r2SCAN predicts that CsCuSe (space group Cmcm) has a heat of formation of -0.79 eV per atom. HSE06 gives Sr8Bi4Ta3SbO24 (space group P-1) a heat of formation of -2.45 eV per atom. r2SCAN gives Li10Sc3TeBr17 (space group No. 10) a net magnetic moment μ of 0.00 μ_B/atom. r2SCAN predicts that intermetallic Sc2TiPt3 (space group No. 123) has a heat of formation of -1.15 eV per atom.